Task: estimate the MACE-MPA-0 (machine-learned potential) result for Cd2TeS in Cm, No. 8.
Answer: formation energy referenced to the P63mc phases of CdS and CdTe 20.41 meV atom⁻¹